According to HSE06, Y_Al-V_O in α-Al2O3 (total magnetic moment 0 μB for q = 0 and 1 μB for q = -1) (remark: such values missed their lab check) has an emission FWHM at 0 K for hole capture in charge state -1 of 0.67 eV.

At the HSE06 level, the point defect Cu_Si in sinoite (Si2N2O) (total magnetic moment 2 μB for q = -1 and 1 μB for q = -2) (remark: such values missed their lab check) shows a photoluminescence linewidth at 0 K for recombination of a conduction-band electron with the defect in charge state -1 of 0.56 eV and an emission FWHM at 0 K for hole capture in charge state -2 of 0.54 eV.

At the HSE06 level, the point defect Ir_Ti in rutile TiO2 [P42/mnm, #136] (total magnetic moment 3 μB for q = +2 and 2 μB for q = +1) (remark: depends on the cell's size; such values missed their lab check) shows a photoluminescence linewidth at 0 K for recombination of a conduction-band electron with the defect in charge state +2 of 0.53 eV.

At the DD-r²SCAN level, the point defect Hg_Ti in tetragonal SrTiO3 (total magnetic moment 0 μB for q = +2 and 1 μB for q = +1) (remark: one charge is never the lowest (negative U); depends on the cell's size; may include a distortion of the host itself; such values missed their lab check) shows a photoluminescence linewidth at 0 K for recombination of a conduction-band electron with the defect in charge state +2 of 0.66 eV.

According to HSE06, the point defect Ag_In in cubic In2O3 (6-fold O-coordinated In site, mean distance 2.19 Å, total magnetic moment 1 μB for q = +1 and 0 μB for q = 0, metastable configuration for q = +1) (remark: such values missed their lab check) has a photoluminescence linewidth at 0 K for recombination of a conduction-band electron with the defect in charge state +1 of 0.46 eV.

According to HISS, the point defect La_Ca in fluorite CaF2 (μ_tot(q = 0) = 1 μB, μ_tot(q = -1) = 0 μB, q = -1 in a metastable atomic configuration) (remark: a lower electronic state was found; such values missed their lab check) has an emission FWHM at 0 K for hole capture in charge state -1 of 0.61 eV.

According to DD-r²SCAN, Se on Si's site next to Te on Si's site in diamond cubic Si [Fd-3m] (net spin 1 μB at charge +1 and 0 μB at charge 0) (remark: depends on the cell's size; such values missed their lab check) has a photoluminescence linewidth at 0 K for recombination of a conduction-band electron with the defect in charge state +1 of 0.03 eV and an emission FWHM at 0 K for hole capture in charge state 0 of 0.04 eV.

At the HSE06 level, a vacancy of Al in zinc-blende AlAs [F-43m] (net spin 2 μB at charge +1 and 3 μB at charge 0, in a metastable form at charge +1) (remark: the same atoms are lower as another defect; may be a broken-symmetry spin state; the spin is unsure; such values missed their lab check) shows a photoluminescence linewidth at 0 K for recombination of a conduction-band electron with the defect in charge state +1 of 0.14 eV.

At the HSE06 level, Ca_Hf-V_O in monoclinic HfO2 (3-fold Hf-coordinated O site, mean distance 2.08 Å, total magnetic moment 0 μB for q = +2 and 1 μB for q = +1, metastable configuration for q = +1) (remark: one charge is never the lowest (negative U); such values missed their lab check) shows a photoluminescence linewidth at 0 K for recombination of a conduction-band electron with the defect in charge state +2 of 0.47 eV.

According to DD-r²SCAN, the point defect Sn_Y in C-type Y2O3 (at the Y site with 6 O neighbors (average distance 2.28 Å), spin moment 1 μB in the 0 charge state and 0 μB in the -1 charge state) (remark: one charge is never the lowest (negative U); such values missed their lab check) has a photoluminescence linewidth at 0 K for recombination of a conduction-band electron with the defect in charge state 0 of 0.56 eV.

At the DD-r²SCAN level, V_Ge-H_i in zinc-blende SiGe (chemically ordered alloy, total spin moment of 0 μ_B in the -1 charge state and 1 μ_B in the -2 charge state) (remark: the same atoms are lower as another defect; the spin is unsure; such values missed their lab check) shows an emission FWHM at 0 K for hole capture in charge state -2 of 0.10 eV.

According to DD-r²SCAN, the point defect Bi_Hf in hafnon (HfSiO4) (total magnetic moment 0 μB for q = +1 and 1 μB for q = 0) (remark: such values missed their lab check) has a photoluminescence linewidth at 0 K for recombination of a conduction-band electron with the defect in charge state +1 of 0.68 eV and an emission FWHM at 0 K for hole capture in charge state 0 of 0.60 eV.

According to HSE06, the point defect Ni_Zr in monoclinic ZrO2 [P21/c, #14] (total magnetic moment 1 μB for q = +1 and 2 μB for q = 0) (remark: the same atoms are lower as another defect; such values missed their lab check) has a photoluminescence linewidth at 0 K for recombination of a conduction-band electron with the defect in charge state +1 of 0.62 eV.

At the DD-r²SCAN level, the point defect Co_Ge in tetragonal GeO2 (μ_tot(q = -1) = 0 μB, μ_tot(q = -2) = 1 μB, q = -2 in a metastable atomic configuration) (remark: a lower electronic state was found; such values missed their lab check) shows an emission FWHM at 0 K for hole capture in charge state -2 of 0.69 eV.

At the HISS level, the point defect V_O in zircon-type ZrSiO4 (total magnetic moment 1 μB for q = +1 and 0 μB for q = 0) (remark: one charge is never the lowest (negative U); such values missed their lab check) shows a photoluminescence linewidth at 0 K for recombination of a conduction-band electron with the defect in charge state +1 of 0.62 eV and an emission FWHM at 0 K for hole capture in charge state 0 of 0.65 eV.

According to HSE06, As on Ga's site in zinc-blende GaP [F-43m] (net spin 0 μB at charge +2 and 1 μB at charge +1) (remark: the same atoms are lower as another defect; such values missed their lab check) has a photoluminescence linewidth at 0 K for recombination of a conduction-band electron with the defect in charge state +2 of 0.21 eV and an emission FWHM at 0 K for hole capture in charge state +1 of 0.20 eV.